Simulation summary

Neutral B in an interstitial position (B_i) in GeIr4Si3Y2 [P-4m2, #115] (30-atom cell, from the pure elements) was studied in HSE06 (remark: doubtful: it includes the strain energy of another functional's geometry), where its defect formation energy equals 1.20 eV. A neutral Ag vacancy defect (VAg) in AgCu2 [Fd-3m, #227] (24-atom cell, Ag-rich) was studied in SCAN (remark: doubtful: it includes the strain energy of another functional's geometry), where its defect formation energy equals 1.44 eV.